Ag12Ga3Sn (P4/mmm), Vac_Ag^{×} center (site 2 of 5), 32-atom cell, chemical potentials of the pure elements | BEEF-vdW (remark: doubtful: it includes the strain energy of another functional's geometry) | defect formation energy: 0.3 eV
GaAl2Sb3 (P2), Ga_Sb^{×} center (next to 3 Al and 1 Ga), 24-atom cell, chemical potentials of the pure elements | r²SCAN | defect formation energy: 1.9 eV
Ca2RhIn8 (P4/mmm), neutral Ca vacancy, 33-atom cell, from the pure elements | DFT-LDA (remark: doubtful: it includes the strain energy of another functional's geometry) | defect formation energy: 2.4 eV
paraelectric SbSI (Pnma), neutral Sb interstitial, 24-atom cell, from the pure elements | r2SCAN+D3(BJ) | defect formation energy: 3.1 eV
ordered InAs0.5Sb0.5 (Pm), Vac_In^{×} center (site 6 of 6), 24-atom cell, chemical potentials of the pure elements | r2SCAN+SOC | defect formation energy: 3.3 eV
SrAuZn2Ga (I4mm), Ga_i^{×} center, 25-atom cell, chemical potentials of the pure elements | TM (remark: doubtful: it includes the strain energy of another functional's geometry) | defect formation energy: 1.0 eV
NiIn2Te4 (I-4), Vac_In^{×} center (site 2 of 2), 35-atom cell, chemical potentials of the pure elements | HSE (remark: doubtful: it includes the strain energy of another functional's geometry) | defect formation energy: 0.6 eV
Zr4CoGa (P4/mcc), Ga_Co^{×} center, 24-atom cell, chemical potentials of the pure elements | GGA-PBEsol | defect formation energy: -0.5 eV
Cu2ZnGeS2Se2 (Fmm2), Cu_S^{×} center, 40-atom cell, chemical potentials of the pure elements | GGA-PBEsol (remark: doubtful) | defect formation energy: 3.1 eV
ordered Hf0.25Zr0.75O2 (C222), Vac_Zr^{×} center (site 1 of 2), 36-atom cell, chemical potentials of the pure elements | r2SCAN+D3(BJ) (remark: doubtful: it includes the strain energy of another functional's geometry) | defect formation energy: 18.7 eV
TaNbIn (I4mm), Vac_Ta^{×} center, 27-atom cell, chemical potentials of the pure elements | GGA-PBEsol | defect formation energy: 2.1 eV
InBi2Te4 (R-3m), Vac_Te^{×} center (3-fold site), 28-atom cell, chemical potentials of the pure elements | MS-B86bl (remark: doubtful: it includes the strain energy of another functional's geometry) | defect formation energy: 1.0 eV
TaMo2 (P-3m1), Vac_Mo^{×} center (next to 8 Mo), in the molybdenum-rich limit, using a cell of 36 atoms | HSE (remark: doubtful: it includes the strain energy of another functional's geometry) | defect formation energy: 5.4 eV
In2B3N5 (Cm), Vac_N^{×} center (site 5 of 5), 30-atom cell, chemical potentials of the pure elements | r²SCAN | defect formation energy: 4.4 eV
IrPdZnSn (I-4m2), Vac_Ir^{×} center, 32-atom cell, chemical potentials of the pure elements | GGA-PBEsol | defect formation energy: 0.7 eV
Hf4CN3 (C2/m), Vac_Hf^{×} center (site 4 of 4), 48-atom cell, chemical potentials of the pure elements | r2SCAN+SOC (remark: doubtful: it includes the strain energy of another functional's geometry) | defect formation energy: 5.0 eV
ZrTi3Pt4Si4 (Pm), Vac_Pt^{×} center (site 3 of 4), 24-atom cell, chemical potentials of the pure elements | GGA-PBEsol | defect formation energy: 3.1 eV
LaTa6Sn6 (P6/mmm), neutral La interstitial, 26-atom cell, from the pure elements | MACE-MPA-0 (machine-learned potential) | defect formation energy: 1.1 eV
Mg3CdZn4S8 (P3m1), Vac_Mg^{×} center (site 2 of 3), 64-atom cell, chemical potentials of the pure elements | HSE (remark: doubtful: it includes the strain energy of another functional's geometry) | defect formation energy: 6.5 eV
Hf2NbC3 (P-3m1), Vac_Hf^{×} center, 24-atom cell, chemical potentials of the pure elements | PET-OMAD-S (machine-learned potential) | defect formation energy: 8.2 eV
W2Ir3Zn (P4/mmm), neutral N interstitial, 24-atom cell, from the pure elements | r²SCAN | defect formation energy: 0.9 eV
SrLaCu2As2 (P-3m1), Xe_i^{×} center, 24-atom cell, chemical potentials of the pure elements | GGA-PBEsol | defect formation energy: 6.4 eV
In3GaAl3P7 (Cm), neutral P vacancy (site 3 of 7), 42-atom cell, from the pure elements | HSE (remark: doubtful: it includes the strain energy of another functional's geometry) | defect formation energy: 4.4 eV
Ti6Ga2N (P4/mmm), Ga_Ti^{×} center (14-fold site), 36-atom cell, chemical potentials of the pure elements | r2SCAN-L (remark: doubtful: it includes the strain energy of another functional's geometry) | defect formation energy: 2.4 eV